DFT results

crystal; system; method; remark; result
amorphous ternary oxide containing gallium and zinc in a mole ratio of 1 to 1; O atom (bonded to 2 Ga and 1 Zn at 1.86 to 1.96 Å), pristine structure from quench run 7; LAK on r2SCAN geometries; "such values missed their lab check; a learned potential made the glass"; ¹⁷O quadrupolar coupling constant C_Q 4.97 MHz
amorphous 3:2:1 indium-gallium-zinc oxide; O atom (bonded to 2 In and 2 Ga at 1.84 to 2.51 Å), pristine structure from quench run 4; r2SCAN with semicore states; "such values missed their lab check; a learned potential made the glass; the sign means little, as η is near 1"; ¹⁷O quadrupolar coupling constant C_Q -3.25 MHz
amorphous ternary oxide containing indium and gallium in a mole ratio of 2 to 1; O atom (bonded to 2 In and 1 Ga at 1.84 to 2.13 Å), pristine structure from quench run 3; r2SCAN with semicore states; "such values missed their lab check; a learned potential made the glass"; ¹⁷O quadrupolar coupling constant C_Q 3.03 MHz
amorphous ternary oxide containing indium and zinc in a mole ratio of 1 to 5; "O atom (bonded to 2 In and 2 Zn; 3.89 Å from the defect) at interstitial H (charge -1; as a hydroxyl; nearest metals Zn at 2.4 Å, Zn at 2.4 Å, In at 2.6 Å, Zn at 2.7 Å and In at 2.9 Å)"; HSE06 on r2SCAN geometries; "such values missed their lab check; a learned potential made the glass; it may ionize in a larger cell; metals trap two of the electrons, and in HSE06 such forms are almost never as stable as charge +1"; ¹⁷O quadrupolar coupling constant C_Q 5.00 MHz
amorphous In-Zn oxide (In:Zn = 1:3); "O atom (bonded to 3 In and 1 Zn; 3.53 Å from the defect) at an O vacancy holding two H (charge +2; as one H on metal and a hydroxyl; the missing O was bonded to 3 In and 1 Zn; nearest metals Zn at 1.7 Å, In at 2.0 Å, In at 2.6 Å, In at 3.0 Å and In at 3.6 Å)"; LAK on r2SCAN geometries; "such values missed their lab check; a learned potential made the glass"; ¹⁷O quadrupolar coupling constant C_Q -1.64 MHz
amorphous 2:1:3 indium-gallium-zinc oxide; "O atom (bonded to 1 In and 2 Ga; 3.84 Å from the defect) at an O vacancy (charge 0; the missing O was bonded to 3 In and 1 Zn; nearest metals In at 2.2 Å, In at 2.3 Å, Zn at 2.4 Å, Zn at 3.2 Å and Zn at 3.2 Å)"; r²SCAN; "such values missed their lab check; a learned potential made the glass; it may ionize in a larger cell; includes a lasting rearrangement of the glass"; "¹⁷O quadrupolar coupling constant C_Q 5.26 MHz; EFG asymmetry parameter η 0.52"
underdense amorphous InGaZnO4 of density 5.53 g/cm³; "O atom (bonded to 2 In and 1 Ga; 3.67 Å from the defect) at interstitial H (charge -1; as H on metal; nearest metals Ga at 1.5 Å, Ga at 2.7 Å, Ga at 2.8 Å, Ga at 3.2 Å and Zn at 3.3 Å)"; HSE06 on r2SCAN geometries; "such values missed their lab check; a learned potential made the glass; usually not the lowest form at this charge; includes a lasting rearrangement of the glass"; ¹⁷O quadrupolar coupling constant C_Q 4.11 MHz
amorphous 1:3:6 indium-gallium-zinc oxide; "O atom (bonded to 1 In, 1 Ga and 1 Zn; 3.81 Å from the defect) at interstitial H (charge +1; as a hydroxyl; nearest metals Ga at 2.5 Å, Zn at 2.6 Å, In at 3.0 Å, Zn at 3.0 Å and Zn at 3.1 Å)"; r²SCAN; "such values missed their lab check; a learned potential made the glass"; "¹⁷O quadrupolar coupling constant C_Q 5.04 MHz; EFG asymmetry parameter η 0.39"
amorphous 10:1:1 indium-gallium-zinc oxide; "O atom (bonded to 4 In; 3.77 Å from the defect) at an O vacancy with one H 2.5 Å away (charge -1; as H on metal; the missing O was bonded to 2 In and 1 Ga; the metals nearest to the vacant site are In at 1.4 Å, Ga at 1.6 Å, In at 2.2 Å, In at 3.2 Å and In at 3.5 Å)"; r²SCAN; "such values missed their lab check; a learned potential made the glass; metals trap two of the electrons, and in HSE06 such forms are almost never as stable as charge +1"; "¹⁷O quadrupolar coupling constant C_Q 1.06 MHz; EFG asymmetry parameter η 0.60"
amorphous In-Zn oxide (In:Zn = 2:1); "O atom (bonded to 3 In; to 4 In without the defect; 2.46 Å from the defect) at an O vacancy holding one H (charge -1; as H on metal; the missing O was bonded to 4 In; nearest metals In at 2.0 Å, In at 2.2 Å, In at 2.3 Å, In at 2.6 Å and Zn at 3.5 Å)"; r²SCAN; "such values missed their lab check; a learned potential made the glass; it may ionize in a larger cell; metals trap two of the electrons, and in HSE06 such forms are almost never as stable as charge +1"; "¹⁷O quadrupolar coupling constant C_Q 4.39 MHz; EFG asymmetry parameter η 0.17"
amorphous In-Zn oxide (In:Zn = 1:2); "O atom (bonded to 1 In and 3 Zn; 3.15 Å from the defect) at an O vacancy holding two H (charge +2; as one H on metal and a hydroxyl; the missing O was bonded to 2 In and 1 Zn; nearest metals Zn at 1.9 Å, In at 2.0 Å, In at 2.0 Å, In at 3.2 Å and Zn at 3.9 Å)"; HSE06 on r2SCAN geometries; "such values missed their lab check; a learned potential made the glass"; ¹⁷O quadrupolar coupling constant C_Q 3.38 MHz
amorphous ternary oxide containing indium and gallium in a mole ratio of 1 to 5; "O atom (bonded to 3 Ga; 2.70 Å from the defect) at an O vacancy holding one H (charge +1; as H on metal; the missing O was bonded to 3 Ga; nearest metals Ga at 1.8 Å, Ga at 1.9 Å, Ga at 2.2 Å, Ga at 3.6 Å and Ga at 3.8 Å)"; LAK on r2SCAN geometries; "such values missed their lab check; a learned potential made the glass"; ¹⁷O quadrupolar coupling constant C_Q 5.74 MHz
amorphous ternary oxide containing indium and zinc in a mole ratio of 5 to 1; "O atom (bonded to 4 In; 2.94 Å from the defect) at an O vacancy (charge +2; the missing O was bonded to 4 In; nearest metals In at 2.3 Å, In at 2.7 Å, In at 2.7 Å, In at 2.9 Å and In at 3.5 Å)"; LAK on r2SCAN geometries; "such values missed their lab check; a learned potential made the glass; includes a lasting rearrangement of the glass"; ¹⁷O quadrupolar coupling constant C_Q 1.95 MHz
amorphous Ga-Zn oxide (Ga:Zn = 1:5); "O atom (bonded to 1 Ga and 3 Zn; 3.00 Å from the defect) at an O vacancy holding one H (charge +1; as H on metal; the missing O was bonded to 2 Ga and 1 Zn; nearest metals Ga at 1.9 Å, Ga at 2.0 Å, Zn at 2.6 Å, Zn at 3.0 Å and Zn at 3.4 Å)"; HSE06 on r2SCAN geometries; "such values missed their lab check; a learned potential made the glass; the sign means little, as η is near 1"; ¹⁷O quadrupolar coupling constant C_Q -3.54 MHz
amorphous ternary oxide containing indium and gallium in a mole ratio of 3 to 1; "O atom (bonded to 4 In; 2.72 Å from the defect) at interstitial H (charge -1; as a hydroxyl; nearest metals In at 2.5 Å, In at 2.5 Å, In at 2.8 Å, In at 3.0 Å and In at 3.3 Å)"; LAK on r2SCAN geometries; "such values missed their lab check; a learned potential made the glass; it may ionize in a larger cell; metals trap two of the electrons, and in HSE06 such forms are almost never as stable as charge +1; includes a lasting rearrangement of the glass"; ¹⁷O quadrupolar coupling constant C_Q -1.85 MHz
amorphous 2:3:1 indium-gallium-zinc oxide; "O atom (bonded to 1 In and 2 Ga; to 1 In and 2 Zn without the defect; 2.78 Å from the defect) at interstitial H (charge -1; as H on metal; nearest metals Zn at 1.6 Å, Zn at 1.8 Å, In at 2.6 Å, Ga at 3.1 Å and Ga at 3.4 Å)"; LAK on r2SCAN geometries; "such values missed their lab check; a learned potential made the glass; usually not the lowest form at this charge; includes a lasting rearrangement of the glass"; ¹⁷O quadrupolar coupling constant C_Q 5.66 MHz
amorphous ternary oxide containing indium and zinc in a mole ratio of 1 to 1; O atom (bonded to 2 In and 2 Zn at 2.01 to 2.36 Å), pristine structure from quench run 5; LAK on r2SCAN geometries; "such values missed their lab check; a learned potential made the glass"; ¹⁷O quadrupolar coupling constant C_Q 2.04 MHz
amorphous 1:1:2 indium-gallium-zinc oxide; "O atom (bonded to 1 In and 3 Zn; to 2 In and 2 Zn without the defect; 2.94 Å from the defect) at interstitial H (charge +1; as a hydroxyl; nearest metals Zn at 2.4 Å, Zn at 2.4 Å, Zn at 2.5 Å, In at 2.7 Å and Zn at 2.8 Å)"; HSE06 on r2SCAN geometries; "such values missed their lab check; a learned potential made the glass; includes a lasting rearrangement of the glass"; ¹⁷O quadrupolar coupling constant C_Q 3.98 MHz
amorphous In-Ga oxide (In:Ga = 1:2); O atom (bonded to 2 In and 2 Ga at 1.85 to 2.21 Å), defect-free, quenched sample 5; LAK on r2SCAN geometries; "such values missed their lab check; a learned potential made the glass"; ¹⁷O quadrupolar coupling constant C_Q -1.87 MHz
amorphous 1:2:1 indium-gallium-zinc oxide; "O atom (bonded to 1 In, 2 Ga and 1 Zn; 3.01 Å from the defect) at an O vacancy (charge +2; the missing O was bonded to 1 In, 1 Ga and 1 Zn; nearest metals Ga at 1.9 Å, Zn at 2.1 Å, In at 3.0 Å, In at 3.1 Å and In at 3.4 Å)"; r²SCAN; "such values missed their lab check; a learned potential made the glass; the structure isn't a minimum in HSE06; includes a lasting rearrangement of the glass; the sign means little, as η is near 1"; "¹⁷O quadrupolar coupling constant C_Q -2.77 MHz; EFG asymmetry parameter η 0.93"
amorphous ternary oxide containing gallium and zinc in a mole ratio of 5 to 1; "O atom (bonded to 3 Ga; 1.81 Å from the defect) at an O vacancy (charge 0; the missing O was bonded to 3 Ga; nearest metals Ga at 1.5 Å, Ga at 1.5 Å, Ga at 2.0 Å, Ga at 3.2 Å and Zn at 3.3 Å)"; LAK on r2SCAN geometries; "such values missed their lab check; a learned potential made the glass"; ¹⁷O quadrupolar coupling constant C_Q -5.17 MHz
amorphous Ga-Zn oxide (Ga:Zn = 1:2); "O atom (bonded to 1 Ga and 2 Zn; 3.75 Å from the defect) at an O vacancy (charge +2; the missing O was bonded to 3 Zn; nearest metals Zn at 2.1 Å, Zn at 2.7 Å, Zn at 2.7 Å, Ga at 3.2 Å and Zn at 3.3 Å)"; r²SCAN; "such values missed their lab check; a learned potential made the glass; includes a lasting rearrangement of the glass"; "¹⁷O quadrupolar coupling constant C_Q 4.83 MHz; EFG asymmetry parameter η 0.81"
amorphous ternary oxide containing indium and gallium in a mole ratio of 1 to 1; "O atom (bonded to 2 In and 2 Ga; 3.78 Å from the defect) at interstitial H (charge +1; as a hydroxyl; nearest metals Ga at 2.3 Å, Ga at 2.4 Å, Ga at 2.7 Å, Ga at 2.8 Å and In at 2.9 Å)"; LAK on r2SCAN geometries; "such values missed their lab check; a learned potential made the glass"; ¹⁷O quadrupolar coupling constant C_Q 2.35 MHz
amorphous 4:1:1 indium-gallium-zinc oxide; O atom (bonded to 2 In and 1 Ga at 1.86 to 2.17 Å), pristine structure from quench run 7; r2SCAN with semicore states; "such values missed their lab check; a learned potential made the glass"; ¹⁷O quadrupolar coupling constant C_Q 5.72 MHz
amorphous 3:1:2 indium-gallium-zinc oxide; "O atom (bonded to 2 In and 2 Zn; 3.90 Å from the defect) at interstitial H (charge +1; as a hydroxyl; nearest metals Ga at 2.3 Å, In at 2.7 Å, In at 2.7 Å, In at 2.9 Å and In at 2.9 Å)"; HSE06 on r2SCAN geometries; "such values missed their lab check; a learned potential made the glass; includes a lasting rearrangement of the glass"; ¹⁷O quadrupolar coupling constant C_Q 2.08 MHz
amorphous In-Ga-Zn oxide (In:Ga:Zn = 1:4:1); "O atom (bonded to 1 In and 2 Ga; 3.43 Å from the defect) at an O vacancy holding one H (charge -1; as H on metal; the missing O was bonded to 1 In, 1 Ga and 2 Zn; nearest metals Zn at 1.9 Å, Zn at 2.0 Å, Ga at 2.2 Å, In at 2.2 Å and Ga at 3.4 Å)"; LAK on r2SCAN geometries; "such values missed their lab check; a learned potential made the glass; metals trap two of the electrons, and in HSE06 such forms are almost never as stable as charge +1; includes a lasting rearrangement of the glass"; ¹⁷O quadrupolar coupling constant C_Q 4.66 MHz
amorphous In2O3; O atom (bonded to 4 In at 2.10 to 2.30 Å), defect-free, quenched sample 6; LAK on r2SCAN geometries; "such values missed their lab check; a learned potential made the glass"; ¹⁷O quadrupolar coupling constant C_Q 2.28 MHz
amorphous ternary oxide containing gallium and zinc in a mole ratio of 2 to 1; "O atom (bonded to 3 Ga; 2.62 Å from the defect) at an O vacancy holding one H (charge -1; as H on metal; the missing O was bonded to 2 Ga and 1 Zn; nearest metals Zn at 1.8 Å, Ga at 1.8 Å, Ga at 2.4 Å, Ga at 3.0 Å and Ga at 3.2 Å)"; HSE06 on r2SCAN geometries; "such values missed their lab check; a learned potential made the glass; it may ionize in a larger cell; metals trap two of the electrons"; ¹⁷O quadrupolar coupling constant C_Q 5.49 MHz
amorphous 3:1:1 indium-gallium-zinc oxide; "O atom (bonded to 3 In and 1 Zn; 3.78 Å from the defect) at interstitial H (charge +1; as a hydroxyl; nearest metals In at 2.6 Å, Ga at 2.7 Å, In at 2.7 Å, In at 2.9 Å and In at 3.0 Å)"; r²SCAN; "such values missed their lab check; a learned potential made the glass"; "¹⁷O quadrupolar coupling constant C_Q 2.40 MHz; EFG asymmetry parameter η 0.42"
amorphous In-Ga-Zn oxide (In:Ga:Zn = 4:2:3); "O atom (bonded to 3 In and 1 Zn; 2.85 Å from the defect) at an O vacancy holding one H (charge -1; as H on metal; the missing O was bonded to 1 In, 1 Ga and 1 Zn; nearest metals Ga at 1.8 Å, Zn at 2.5 Å, In at 2.6 Å, Zn at 3.0 Å and In at 3.5 Å)"; r²SCAN; "such values missed their lab check; a learned potential made the glass; it may ionize in a larger cell; metals trap two of the electrons, and in HSE06 such forms are almost never as stable as charge +1"; "¹⁷O quadrupolar coupling constant C_Q -2.01 MHz; EFG asymmetry parameter η 0.50"
amorphous 5:1:6 indium-gallium-zinc oxide; "O atom (bonded to 1 In and 3 Zn; 2.86 Å from the defect) at an O vacancy with one H 2.4 Å away (charge -1; as H on metal; the missing O was bonded to 1 In and 2 Zn; the metals nearest to the vacant site are Zn at 1.5 Å, Zn at 1.6 Å, In at 2.4 Å, Zn at 2.8 Å and Zn at 2.9 Å)"; HSE06 on r2SCAN geometries; "such values missed their lab check; a learned potential made the glass; it may ionize in a larger cell; metals trap two of the electrons, and in HSE06 such forms are almost never as stable as charge +1"; ¹⁷O quadrupolar coupling constant C_Q 0.91 MHz
amorphous In-Ga-Zn oxide (In:Ga:Zn = 1:3:2); "O atom (bonded to 1 Ga and 2 Zn; 2.94 Å from the defect) at interstitial H (charge -1; as a hydroxyl; nearest metals Ga at 2.3 Å, Zn at 2.5 Å, Zn at 3.0 Å, In at 3.2 Å and Zn at 3.4 Å)"; r²SCAN; "such values missed their lab check; a learned potential made the glass; metals trap two of the electrons, and in HSE06 such forms are almost never as stable as charge +1"; "¹⁷O quadrupolar coupling constant C_Q 4.96 MHz; EFG asymmetry parameter η 0.22"